DFT results

r²SCAN run on carborundum (SiC) (F4̄3m), B interstitial at the C-core Lomer dislocation, Burgers vector 1/2⟨110⟩, line along ⟨110⟩, glide plane (001), core structure: 5/7 ring, one defect per 12.3 Å of line (remark: not checked against measurements; the crystal between the cell's cores is strongly sheared) finished: transition level above the bulk valence band (+3/+2, in the bulk) = 0.91 eV, transition level above the bulk valence band (+2/+1, in the bulk) = 1.19 eV
HSE06 on r2SCAN geometries run on GaP (F-43m), Si on P's site at the Ga core of the Lomer edge dislocation, Burgers vector 1/2⟨110⟩, line along ⟨110⟩, glide plane (001), core structure: 5/7 ring, one defect per 15.4 Å of line (remark: not checked against measurements; includes the potential of a charged line, which depends on the cell; the crystal between the cell's cores is strongly sheared) finished: transition level above the bulk valence band (+1/-1, at the core) = 0.71 eV
HSE06 on r2SCAN geometries run on elemental silicon (Si) (Fd3̄m), Hf interstitial at the 90° Shockley partial dislocation, Burgers vector 1/6⟨112⟩, line along ⟨110⟩, glide plane (111), core structure: glide set, with the single-period reconstruction, one defect per 15.4 Å of line (remark: not checked against measurements) finished: transition level above the bulk valence band (+1/0, in the bulk) = 0.95 eV, transition level above the bulk valence band (0/-1, in the bulk) = 1.10 eV
r²SCAN run on AlN (P63mc), Co on Al's site at the threading edge (a-type) dislocation, Burgers vector 1/3⟨11-20⟩, line along [0001], glide plane (1-100), core structure: 4 ring, one defect per 10.0 Å of line (remark: not checked against measurements) finished: transition level above the bulk valence band (+1/0, at the core) = 0.71 eV, transition level above the bulk valence band (0/-1, at the core) = 1.90 eV, transition level above the bulk valence band (+1/0, in the bulk) = 0.55 eV, transition level above the bulk valence band (0/-1, in the bulk) = 1.86 eV, transition level above the bulk valence band (-1/-2, in the bulk) = 4.73 eV
r²SCAN run on boron nitride (BN) (F4̄3m), N-site B at a perfect (undissociated) screw dislocation, b = 1/2⟨110⟩, u = ⟨110⟩, minimum-energy core found, linear defect density of one per 10.2 Å (remark: not checked against measurements) finished: transition level above the bulk valence band (0/-2, at the core) = 3.35 eV, transition level above the bulk valence band (+1/0, in the bulk) = 0.90 eV, transition level above the bulk valence band (0/-1, in the bulk) = 1.91 eV, transition level above the bulk valence band (-1/-2, in the bulk) = 3.31 eV
r²SCAN run on indium monophosphide (InP) (F4̄3m), substitutional Cu on the In site at the P-core undissociated 60° dislocation, Burgers vector 1/2⟨110⟩, line along ⟨110⟩, glide plane (111), core structure: glide set, with a 5/7 ring and a single period, one defect per 16.7 Å of line (remark: not checked against measurements; includes the potential of a charged line, which depends on the cell) finished: transition level above the bulk valence band (+2/0, at the core) = 0.75 eV
r²SCAN run on aluminum monophosphide (AlP) (F4̄3m), Mg substituting for Al at the P core of a 30° Shockley partial, Burgers vector 1/6⟨112⟩, line along ⟨110⟩, glide plane (111), core structure: glide set, with its core atoms paired along the line, one defect per 15.5 Å of line (remark: not checked against measurements) finished: transition level above the bulk valence band (0/-1, in the bulk) = 0.12 eV